DFT results

- tetragonal Pt$_4$Cu$_3$Sn (I4/mmm): PBEsol (remark: without LO-TO splitting) highest-frequency Γ mode without LO–TO splitting 226 cm^-1
- KScBi2O6 (R3): SevenNet-0 (machine-learned potential) (remark: without LO-TO splitting) highest-frequency Γ mode without LO–TO splitting 500 cm^-1
- MgPdGa (P21/c): PBEsol (remark: without LO-TO splitting) highest-frequency Γ mode without LO–TO splitting 260 cm^-1
- triclinic C$_8$H$_{12}$O$_4$ (P$\bar{1}$), at 2 GPa: PET-OMat-S+D3(BJ) (machine-learned potential) (remark: without LO-TO splitting) highest-frequency Γ mode without LO–TO splitting 3486 cm^-1
- orthorhombic LaAuO$_2$ (Pnnm): MACE-MPA-0 (machine-learned potential) (remark: without LO-TO splitting) highest-frequency Γ mode without LO–TO splitting 535 cm^-1
- hexagonal FeGa$_2$Al$_6$ (P$\bar{6}$2m): PET-OMat-S (machine-learned potential) (remark: without LO-TO splitting) highest-frequency Γ mode without LO–TO splitting 312 cm^-1
- monoclinic In$_3$Ga$_3$AsN$_5$ (Pm): GFN1-xTB (tight binding) (remark: without LO-TO splitting) highest-frequency Γ mode without LO–TO splitting 499 cm^-1
- trigonal ordered PbSe$_{0.8}$Te$_{0.2}$ (P$\bar{3}$m1): PET-OMat-S (machine-learned potential) (remark: without LO-TO splitting) highest-frequency Γ mode without LO–TO splitting 128 cm^-1
- orthorhombic HgZn$_3$Se$_2$Te$_2$ (Pmm2): PET-OMat-S+D3(BJ) (machine-learned potential) (remark: without LO-TO splitting) highest-frequency Γ mode without LO–TO splitting 208 cm^-1
- hexagonal Ba$_2$AgNiSb$_2$ (P$\bar{6}$m2): MACE-MPA-0 (machine-learned potential) (remark: without LO-TO splitting) highest-frequency Γ mode without LO–TO splitting 166 cm^-1
- orthorhombic Ti$_6$CrNi$_5$ (Cmmm): MACE-MPA-0 (machine-learned potential) (remark: without LO-TO splitting) highest-frequency Γ mode without LO–TO splitting 282 cm^-1
- rhombohedral LaTlSeTe (R3m): AM05 (remark: without LO-TO splitting) highest-frequency Γ mode without LO–TO splitting 147 cm^-1